First-principles data

1. HfF4(100) with a single HfF4 unit added, reaction HfH2* + F* + SiH4(g) → HfH3* + SiH3F(g) at the added Hf atom (originally bonded to 6 F), 1.52 nm² cell: r²SCAN+rVV10 (remark: not checked against measurements) reaction energy of the ligand uptake step 0.90 eV
2. fluorinated alpha-Al2O3(0001), 15.3 F/nm², reaction Al(CF3COO)2* + F* + CF3COOH(g) → Al(CF3COO)3* + HF(g) at a top Al atom (originally bonded to 3 O and 3 F), 1.37 nm² cell: rev-vdW-DF2//r²SCAN+rVV10 (remark: not checked against measurements; a state may be metastable) reaction energy of the ligand uptake step -0.45 eV